DFT results

Task: estimate the r2SCAN result for a MnFeB2(0 0 1) slab in I41md, tetragonal.
Answer: surface energy σ 2.53 J m⁻²

Q: What does r2SCAN give for a ZnGa2GeP4(1 0 2) slab in I-42m, tetragonal?
A: The surface energy σ is 0.92 J m⁻².

Q: What does r2SCAN give for a BeGa2SnP4(1 1 0) slab in I-42m, tetragonal?
A: The surface energy σ is 0.96 J m⁻².

Task: estimate the r2SCAN result for the (001) surface of Ir4Be3Si in I4/mmm.
Answer: surface energy σ 2.68 J m⁻²

Task: estimate the r2SCAN result for the (111) surface of B2 YRh in Pm-3m.
Answer: surface energy σ 1.52 J m⁻²

Task: estimate the r2SCAN result for a Na3CuTa4O12(0 1 0) slab in Pm, monoclinic.
Answer: surface energy σ 1.17 J m⁻²

Task: estimate the PBEsol result for the (10-11) surface of Y3P in P63/mmc.
Answer: surface energy σ 1.05 J m⁻²

Task: estimate the r2SCAN result for a Hf7ZrO16(0 0 1) slab in P-42m, tetragonal.
Answer: surface energy σ 3.55 J m⁻²

Task: estimate the PBEsol result for an Y3NiRh2Al3(21-31) slab in P-62m, hexagonal (spin polarisation off).
Answer: surface energy σ 1.59 J m⁻²

Task: estimate the r2SCAN result for an YMgIr(11-20) slab in P-62m, hexagonal.
Answer: surface energy σ 1.27 J m⁻²

Q: What does r2SCAN give for a LiCa2YHf3ZrO12(1 1 0) slab in P41, tetragonal?
A: The surface energy σ is 1.45 J m⁻².

Task: estimate the r2SCAN result for a NbW9(0 1 -1) slab in P-1, triclinic.
Answer: surface energy σ 3.77 J m⁻²

Q: What does r2SCAN give for an ErZrIr6(0 0 1) slab in P4/mmm, tetragonal?
A: The surface energy σ is 2.50 J m⁻².

Q: What does r2SCAN give for a ZrNi2RuBe2(1 3 0) slab in Cmmm, orthorhombic (spin polarisation off)?
A: The surface energy σ is 2.38 J m⁻².

Q: What does r2SCAN give for the (001) surface of Co2Rh2Be3Si in P-4m2 (no spin)?
A: The surface energy σ is 2.69 J m⁻².

Task: estimate the r2SCAN result for a MnFe4CoRh2(1 0 0) slab in P4/nmm, tetragonal.
Answer: surface energy σ 2.27 J m⁻²

Q: What does r2SCAN give for a T2-Ta5SiB2(3 1 0) slab in I4/mcm, tetragonal?
A: The surface energy σ is 3.29 J m⁻².

Task: estimate the r2SCAN result for a TaNbN2(10-11) slab in P-6m2, hexagonal.
Answer: surface energy σ 3.04 J m⁻²

Q: What does r2SCAN give for the (001) surface of Tl2Hg4Zn3Sn3O16 in P2 (remark: may be polar)?
A: The surface energy σ is 0.97 J m⁻².

Q: What does r2SCAN give for an In4GaN5(3 1 0) slab in Cmc21, orthorhombic?
A: The surface energy σ is 1.56 J m⁻².

Q: What does r2SCAN give for a RbScSiO4(1 1 2) slab in I-4, tetragonal?
A: The surface energy σ is 1.14 J m⁻².

Task: estimate the r2SCAN result for the (111) surface of V5B6 in Pmma.
Answer: surface energy σ 3.32 J m⁻²

Task: estimate the r2SCAN result for a Zr3P(3 1 2) slab in I-4, tetragonal.
Answer: surface energy σ 1.92 J m⁻²

Task: estimate the r2SCAN result for an Y2ScAlO6(2 1 1) slab in P42, tetragonal (remark: perhaps lowered by a distortion).
Answer: surface energy σ 1.61 J m⁻²